## CrTa [Cmmm]
DFT-r2SCAN results
electronic DOS in a window of about ±0.2 eV centered on the Fermi energy: 0.817 states/eV per atom
avg. Fermi velocity vF: 5.355 10⁵ m/s